{"compound": "CaHfPt2", "space_group": "P4/mmm, No. 123", "method": "isotropic Eliashberg theory in r²SCAN", "isotropic Eliashberg T_c (r2SCAN) [K]": 0.0}
{"compound": "NbPt5", "space_group": "Cmmm, No. 65", "method": "isotropic Eliashberg theory in r²SCAN", "isotropic Eliashberg T_c (r2SCAN) [K]": 0.0}
{"compound": "Ca3Cu4Si4", "space_group": "Immm", "method": "isotropic Eliashberg theory in r²SCAN", "isotropic Eliashberg T_c (r2SCAN) [K]": 0.5}
{"compound": "Hf3ZrO", "space_group": "Cm, No. 8", "method": "isotropic Eliashberg theory in r²SCAN", "isotropic Eliashberg T_c (r2SCAN) [K]": 0.6}
{"compound": "YThAs2", "space_group": "R-3m", "method": "isotropic Eliashberg theory in r²SCAN", "isotropic Eliashberg T_c (r2SCAN) [K]": 0.0}
{"compound": "Ti2GaGe3", "space_group": "Amm2, No. 38", "method": "isotropic Eliashberg theory in r²SCAN", "isotropic Eliashberg T_c (r2SCAN) [K]": 0.0}
{"compound": "Sc4ZrN5", "space_group": "I4/m", "method": "isotropic Eliashberg theory in r²SCAN", "isotropic Eliashberg T_c (r2SCAN) [K]": 0.0}
{"compound": "NaCl-type YS", "method": "isotropic Eliashberg theory in r²SCAN", "isotropic Eliashberg T_c (r2SCAN) [K]": 4.4, "measured": "superconducting temperature = 1.9 K (NaCl type, 10% vacancies)"}
{"compound": "BaTh3As4", "space_group": "P6_3/mmc, No. 194", "method": "isotropic Eliashberg theory in r²SCAN", "isotropic Eliashberg T_c (r2SCAN) [K]": 0.0}
{"compound": "Sc2Pt3Ga5", "space_group": "Cmc2_1, No. 36", "method": "isotropic Eliashberg theory in r²SCAN", "isotropic Eliashberg T_c (r2SCAN) [K]": 1.3}
{"compound": "Sc2Pt3Al5", "space_group": "Cmc2_1, No. 36", "method": "isotropic Eliashberg theory in r²SCAN", "isotropic Eliashberg T_c (r2SCAN) [K]": 0.4}
{"compound": "Ho4S3", "space_group": "R-3m, No. 166", "method": "isotropic Eliashberg theory in r²SCAN", "isotropic Eliashberg T_c (r2SCAN) [K]": 0.0}
{"compound": "Ru7B3", "space_group": "P6_3mc, No. 186", "method": "isotropic Eliashberg theory in r²SCAN", "isotropic Eliashberg T_c (r2SCAN) [K]": 11.9, "measured": "superconducting temperature = 2.58 K"}
{"compound": "Ho3Tl4", "space_group": "R-3, No. 148", "method": "isotropic Eliashberg theory in r²SCAN", "isotropic Eliashberg T_c (r2SCAN) [K]": 2.9}
{"compound": "Cu6Zn2Ge", "space_group": "Cmcm, No. 63", "method": "isotropic Eliashberg theory in r²SCAN", "isotropic Eliashberg T_c (r2SCAN) [K]": 0.0}
{"compound": "CaNbO3", "space_group": "Pnma, No. 62", "method": "isotropic Eliashberg theory in r²SCAN", "isotropic Eliashberg T_c (r2SCAN) [K]": 0.2}
{"compound": "Pr5Co2B6", "space_group": "R-3m, No. 166", "method": "isotropic Eliashberg theory in r²SCAN", "isotropic Eliashberg T_c (r2SCAN) [K]": 0.0}